{"formula": "BaCuGaSn2", "sg": "I4mm", "xc": "DFT (PBEsol)", "C33 [GPa]": 93.51, "C44 [GPa]": 44.04, "direction-averaged Drude plasma frequency [eV]": 5.153, "basal-plane Drude plasma energy ħω_p [eV]": 5.757, "c-axis Drude plasma frequency [eV]": 3.658, "orientationally averaged ρλ figure of merit [10⁻¹⁶ Ω m²]": 16.51}
{"formula": "CaAuSb", "sg": "P63mc", "xc": "DFT (PBEsol)", "C33 [GPa]": 62.70, "C44 [GPa]": 39.36, "ν_VRH": 0.281, "v_L (polycrystal) [km/s]": 3.566, "polycrystalline transverse sound velocity [km/s]": 1.969, "Θ_D (elastic) [K]": 227.3}
{"formula": "Ba2LaS3", "sg": "P-3m1", "xc": "DFT (PBEsol)", "C33 [GPa]": 91.50, "C44 [GPa]": 46.24, "ν_VRH": 0.269, "v_L (polycrystal) [km/s]": 4.553, "polycrystalline transverse sound velocity [km/s]": 2.560, "Θ_D (elastic) [K]": 276.9}
{"formula": "Zr2Ir3Cd2", "sg": "R-3m", "xc": "HSE06 hybrid DFT", "C33 [GPa]": 220.5, "C44 [GPa]": 30.16, "ν_VRH": 0.355, "v_L (polycrystal) [km/s]": 4.109, "polycrystalline transverse sound velocity [km/s]": 1.951, "Θ_D (elastic) [K]": 245.8}
{"formula": "RbNa2P", "sg": "R-3m", "xc": "DFT (PBEsol)", "C33 [GPa]": 11.85, "C44 [GPa]": 7.69, "ν_VRH": 0.194, "v_L (polycrystal) [km/s]": 3.477, "polycrystalline transverse sound velocity [km/s]": 2.143, "Θ_D (elastic) [K]": 229.7}
{"formula": "TiTaAu", "sg": "P4/nmm", "xc": "DFT (PBEsol)", "C33 [GPa]": 248.2, "C44 [GPa]": 85.32, "direction-averaged Drude plasma frequency [eV]": 4.544, "basal-plane Drude plasma energy ħω_p [eV]": 4.967, "c-axis Drude plasma frequency [eV]": 3.550, "orientationally averaged ρλ figure of merit [10⁻¹⁶ Ω m²]": 9.516}
{"formula": "KRbNa2Se2", "sg": "P4mm", "xc": "DFT (PBEsol)", "C33 [GPa]": 34.02, "C44 [GPa]": 10.20, "ν_VRH": 0.275, "v_L (polycrystal) [km/s]": 3.443, "polycrystalline transverse sound velocity [km/s]": 1.918, "Θ_D (elastic) [K]": 205.8}
{"formula": "Ti5W3", "sg": "P4/mmm", "xc": "DFT (PBEsol)", "C33 [GPa]": 202.9, "C44 [GPa]": 34.65, "ν_VRH": 0.375, "v_L (polycrystal) [km/s]": 4.613, "polycrystalline transverse sound velocity [km/s]": 2.061, "Θ_D (elastic) [K]": 275.1}
{"formula": "CoPt8", "sg": "I4/mmm", "xc": "DFT (PBEsol)", "C33 [GPa]": 369.9, "C44 [GPa]": 119.7, "ν_VRH": 0.346, "v_L (polycrystal) [km/s]": 4.462, "polycrystalline transverse sound velocity [km/s]": 2.162, "Θ_D (elastic) [K]": 295.8}
{"formula": "MgIn2SiO6", "sg": "R-3", "xc": "DFT-LDA", "C33 [GPa]": 286.2, "C44 [GPa]": 84.77, "maximum zone-centre vibrational frequency of the computational cell [1/cm]": 739.6, "ν_VRH": 0.252, "v_L (polycrystal) [km/s]": 6.834, "polycrystalline transverse sound velocity [km/s]": 3.935}
{"formula": "SiGe9", "sg": "I-4m2", "xc": "DFT (PBEsol)", "C33 [GPa]": 119.7, "C44 [GPa]": 61.58, "ν_VRH": 0.210, "theoretical Vickers hardness (H_v, empirical model) [GPa]": 7.606, "v_L (polycrystal) [km/s]": 5.224, "polycrystalline transverse sound velocity [km/s]": 3.164}
{"formula": "BaRuSb", "sg": "P4/nmm", "xc": "DFT (PBEsol)", "C33 [GPa]": 31.23, "C44 [GPa]": 13.43, "ν_VRH": 0.234, "v_L (polycrystal) [km/s]": 3.125, "polycrystalline transverse sound velocity [km/s]": 1.841, "Θ_D (elastic) [K]": 202.3}
{"formula": "Ba3La4S9", "sg": "R3", "xc": "DFT (PBEsol)", "C33 [GPa]": 87.39, "C44 [GPa]": 18.76, "ν_VRH": 0.344, "v_L (polycrystal) [km/s]": 4.216, "polycrystalline transverse sound velocity [km/s]": 2.056, "Θ_D (elastic) [K]": 218.8}
{"formula": "MoSi2C3", "sg": "P63mc", "xc": "DFT (PBEsol)", "C33 [GPa]": 497.9, "C44 [GPa]": 100.7, "ν_VRH": 0.256, "v_L (polycrystal) [km/s]": 9.224, "polycrystalline transverse sound velocity [km/s]": 5.281, "Θ_D (elastic) [K]": 783.5}
{"formula": "Ta2NbC2Si", "sg": "I4mm", "xc": "DFT (PBEsol)", "C33 [GPa]": 316.9, "C44 [GPa]": 73.03, "ν_VRH": 0.281, "v_L (polycrystal) [km/s]": 5.945, "polycrystalline transverse sound velocity [km/s]": 3.281, "Θ_D (elastic) [K]": 453.8}
{"formula": "Ga3BP3Sb", "sg": "P3m1", "xc": "DFT (PBEsol)", "C33 [GPa]": 198.1, "C44 [GPa]": 38.50, "ν_VRH": 0.319, "theoretical Vickers hardness (H_v, empirical model) [GPa]": 4.962, "v_L (polycrystal) [km/s]": 5.189, "polycrystalline transverse sound velocity [km/s]": 2.674}
{"formula": "Ba2PtGa", "sg": "R3m", "xc": "DFT (PBEsol)", "C33 [GPa]": 15.79, "C44 [GPa]": 2.97, "ν_VRH": 0.335, "v_L (polycrystal) [km/s]": 2.091, "polycrystalline transverse sound velocity [km/s]": 1.041, "Θ_D (elastic) [K]": 104.8}
{"formula": "BaCdPt2Ga", "sg": "I-4m2", "xc": "DFT (PBEsol)", "remark": "doubtful: it relaxed to a cell whose proportions differ from the given one's by over 8%", "C33 [GPa]": 133.2, "C44 [GPa]": 24.42, "ν_VRH": 0.396, "v_L (polycrystal) [km/s]": 3.285, "polycrystalline transverse sound velocity [km/s]": 1.362, "Θ_D (elastic) [K]": 163.9}
{"formula": "YHf2B6", "sg": "P6/mmm", "xc": "DFT (PBEsol)", "C33 [GPa]": 432.9, "C44 [GPa]": 241.0, "ν_VRH": 0.131, "v_L (polycrystal) [km/s]": 7.664, "polycrystalline transverse sound velocity [km/s]": 4.993, "Θ_D (elastic) [K]": 747.7}
{"formula": "TaZr2S5Se", "sg": "P3m1", "xc": "r²SCAN+D3(BJ)", "C33 [GPa]": 40.99, "C44 [GPa]": 8.70, "ν_VRH": 0.267}
{"formula": "Ba2Ga", "sg": "I4/mcm", "xc": "HSE06 hybrid DFT", "C33 [GPa]": 37.08, "C44 [GPa]": 7.83, "ν_VRH": 0.268, "v_L (polycrystal) [km/s]": 2.641, "polycrystalline transverse sound velocity [km/s]": 1.487, "Θ_D (elastic) [K]": 138.7}
{"formula": "NiCo2Ge2", "sg": "P3m1", "xc": "HSE03", "C33 [GPa]": 382.3, "C44 [GPa]": 58.34, "ν_VRH": 0.322, "v_L (polycrystal) [km/s]": 5.819, "polycrystalline transverse sound velocity [km/s]": 2.980, "Θ_D (elastic) [K]": 428.6}
{"formula": "SrLaAg2As2", "sg": "P-3m1", "xc": "DFT (PBEsol)", "C33 [GPa]": 73.65, "C44 [GPa]": 33.99, "ν_VRH": 0.274, "v_L (polycrystal) [km/s]": 4.048, "polycrystalline transverse sound velocity [km/s]": 2.259, "Θ_D (elastic) [K]": 261.0}
{"formula": "Pb2CaSbBr2Cl", "sg": "P4/mmm", "xc": "HSE06 hybrid DFT", "C33 [GPa]": 70.96, "C44 [GPa]": 10.09, "ν_VRH": 0.306, "v_L (polycrystal) [km/s]": 3.117, "polycrystalline transverse sound velocity [km/s]": 1.647, "Θ_D (elastic) [K]": 168.6}
{"formula": "Na2ZnO2", "sg": "I4/mmm", "xc": "DFT-LDA", "C33 [GPa]": 211.6, "C44 [GPa]": 9.19, "ν_VRH": 0.327, "v_L (polycrystal) [km/s]": 5.179, "polycrystalline transverse sound velocity [km/s]": 2.626, "Θ_D (elastic) [K]": 370.1}
{"formula": "HfZrNbN3", "sg": "P63mc", "xc": "DFT (PBEsol)", "C33 [GPa]": 566.8, "C44 [GPa]": 138.8, "ν_VRH": 0.258, "v_L (polycrystal) [km/s]": 7.180, "polycrystalline transverse sound velocity [km/s]": 4.103, "Θ_D (elastic) [K]": 606.9}
{"formula": "Mg2Ni3In", "sg": "R-3m", "xc": "DFT (PBEsol)", "C33 [GPa]": 200.9, "C44 [GPa]": 52.17, "direction-averaged Drude plasma frequency [eV]": 3.576, "basal-plane Drude plasma energy ħω_p [eV]": 3.097, "c-axis Drude plasma frequency [eV]": 4.379, "orientationally averaged ρλ figure of merit [10⁻¹⁶ Ω m²]": 15.19}
{"formula": "Ti2TaSi2", "sg": "P4/mbm", "xc": "DFT (PBEsol)", "C33 [GPa]": 244.0, "C44 [GPa]": 132.9, "ν_VRH": 0.222, "v_L (polycrystal) [km/s]": 6.764, "polycrystalline transverse sound velocity [km/s]": 4.046, "Θ_D (elastic) [K]": 541.2}
{"formula": "Hf3Ru2Ni", "sg": "P4/mmm", "xc": "DFT (PBEsol)", "C33 [GPa]": 271.5, "C44 [GPa]": 73.95, "direction-averaged Drude plasma frequency [eV]": 4.627, "basal-plane Drude plasma energy ħω_p [eV]": 4.435, "c-axis Drude plasma frequency [eV]": 4.988, "orientationally averaged ρλ figure of merit [10⁻¹⁶ Ω m²]": 10.68}
{"formula": "NiZnSi", "sg": "P42/mmc", "xc": "DFT (PBEsol)", "C33 [GPa]": 248.8, "C44 [GPa]": 46.90, "direction-averaged Drude plasma frequency [eV]": 6.598, "basal-plane Drude plasma energy ħω_p [eV]": 6.914, "c-axis Drude plasma frequency [eV]": 5.917, "orientationally averaged ρλ figure of merit [10⁻¹⁶ Ω m²]": 8.106}
{"formula": "Hf2InGa", "sg": "P4/mmm", "xc": "HISS", "C33 [GPa]": 195.0, "C44 [GPa]": 85.85, "ν_VRH": 0.254, "v_L (polycrystal) [km/s]": 4.236, "polycrystalline transverse sound velocity [km/s]": 2.431, "Θ_D (elastic) [K]": 297.7}
{"formula": "Ga2AlN2P", "sg": "P3m1", "xc": "DFT (PBEsol)", "C33 [GPa]": 261.0, "C44 [GPa]": 60.80, "ν_VRH": 0.286, "theoretical Vickers hardness (H_v, empirical model) [GPa]": 10.23, "v_L (polycrystal) [km/s]": 7.032, "polycrystalline transverse sound velocity [km/s]": 3.853}